Calculated properties

HSE06 predicts that defect complex V_O + 2 H near the heterointerface of an amorphous Al2O3 film on amorphous InGa3Zn2O8 (0.4 Å from interface 2 on the amorphous Al2O3 side) (remark: one site in one model; includes a wider rearrangement of the stack; a lower structure may be missing; the passivant doesn't stay bonded at the defect; an unsure charge correction; not checked against measurements) has an energy gained by binding 2 separate interstitial H atoms from 4.1 Å into a-Al2O3 (positive if bound), E_F at the top of the a-InGa3Zn2O8 valence band of -0.06 eV and an E_b (positive = bound) vs. 2 isolated interstitial H atoms 4.1 Å into a-Al2O3, E_F at midgap of a-InGa3Zn2O8 of -0.06 eV.